NbPtMgO6 in P42nm | r2SCAN | Pt atomic magnetic moment μ(Pt): 0.28 Bohr magnetons
RhLaAsN in P4/nmm | r2SCAN | Rh atomic magnetic moment μ(Rh): 0.07 Bohr magnetons
In3Pt2NiCe3 in P-62m | r2SCAN | Ce atomic magnetic moment μ(Ce): 0.86 Bohr magnetons
KCdPuCl6 in P-31c | r²SCAN+U | Pu atomic magnetic moment μ(Pu): 4.72 Bohr magnetons
Cs3TlPu2Cl9 in C2/m | r²SCAN+U | Pu atomic magnetic moment μ(Pu): 5.07 Bohr magnetons
RhMnTeO6 in P-31c | r²SCAN+U | Mn atomic magnetic moment μ(Mn): 4.11 Bohr magnetons | Rh atomic magnetic moment μ(Rh): -0.31 Bohr magnetons | O atomic magnetic moment μ(O): -0.04 Bohr magnetons
Chevrel-phase Mo6SrS8 | r2SCAN | Mo atomic magnetic moment μ(Mo): 0.16 Bohr magnetons
VCo2Se4 in Cm | r2SCAN | V atomic magnetic moment μ(V): 1.42 Bohr magnetons
C16H30NiO6 in P-1 | r²SCAN+rVV10 | Ni atomic magnetic moment μ(Ni): 1.65 Bohr magnetons
Sc6AuSb2 in P-62m | r2SCAN | Au atomic magnetic moment μ(Au): 0.09 Bohr magnetons | Sb atomic magnetic moment μ(Sb): -0.04 Bohr magnetons
CrRbF6 in R-3 | r²SCAN+U | Cr atomic magnetic moment μ(Cr): 0.87 Bohr magnetons
PuScNa2Se4 in P2/m | r²SCAN+rVV10 | Pu atomic magnetic moment μ(Pu): 4.77 Bohr magnetons
ULiCl4 in I41/a | r²SCAN+U | U atomic magnetic moment μ(U): 2.75 Bohr magnetons
WO5P in Pna21 | r²SCAN+U | W atomic magnetic moment μ(W): 0.41 Bohr magnetons
MnCu4Cl6F in F-43m | r²SCAN+U | Cu atomic magnetic moment μ(Cu): -0.18 Bohr magnetons | Mn atomic magnetic moment μ(Mn): 4.42 Bohr magnetons
AuNi2Ta in I-4m2 | r2SCAN | Ta atomic magnetic moment μ(Ta): 0.10 Bohr magnetons
PuCe3Rb4Se8 in R-3m | r²SCAN+rVV10 | Pu atomic magnetic moment μ(Pu): 4.84 Bohr magnetons
Pu3ScRb4Se8 in R-3m | r²SCAN+rVV10 | Pu atomic magnetic moment μ(Pu): 4.83 Bohr magnetons
In2ZnCa8 in C2/m | r2SCAN | Zn atomic magnetic moment μ(Zn): 0.14 Bohr magnetons | In atomic magnetic moment μ(In): 0.03 Bohr magnetons
Na2LiPuBr6 in R3 | r²SCAN+rVV10 | Pu atomic magnetic moment μ(Pu): 4.79 Bohr magnetons
PaCeBa2P4 in P2/m | r²SCAN+rVV10 | Ce atomic magnetic moment μ(Ce): 0.82 Bohr magnetons
Y3VO8H3 in P21/m | r²SCAN+U | V atomic magnetic moment μ(V): 0.72 Bohr magnetons
MnV3Zr2 in R-3m | r2SCAN | Zr atomic magnetic moment μ(Zr): 0.08 Bohr magnetons | V atomic magnetic moment μ(V): 1.10 Bohr magnetons | Mn atomic magnetic moment μ(Mn): -2.73 Bohr magnetons
Ni6MnNb in P4/mmm | r2SCAN | Nb atomic magnetic moment μ(Nb): -0.06 Bohr magnetons | Mn atomic magnetic moment μ(Mn): 3.76 Bohr magnetons
Ag3PuCl6 in R-3 | r²SCAN+rVV10 | Pu atomic magnetic moment μ(Pu): 4.71 Bohr magnetons
CeAsP4 in P21/m | r2SCAN | Ce atomic magnetic moment μ(Ce): 0.98 Bohr magnetons
PtAgO3 in Fd-3m | r2SCAN | Ag atomic magnetic moment μ(Ag): 0.17 Bohr magnetons | Pt atomic magnetic moment μ(Pt): 0.20 Bohr magnetons | O atomic magnetic moment μ(O): 0.18 Bohr magnetons
GaYLa2 in Cmcm | r2SCAN | La atomic magnetic moment μ(La): 0.12 Bohr magnetons
Th2Zn17-type Fe17Gd2 | r2SCAN | Gd atomic magnetic moment μ(Gd): -7.42 Bohr magnetons
PuAgCs2Br6 in C2/m | r²SCAN+U | Pu atomic magnetic moment μ(Pu): 4.80 Bohr magnetons
NpIn2LiBr6 in P21/c | r²SCAN+U | Np atomic magnetic moment μ(Np): 3.77 Bohr magnetons
RbAc2CoO5 in P4/mbm | r²SCAN+U | Co atomic magnetic moment μ(Co): 1.74 Bohr magnetons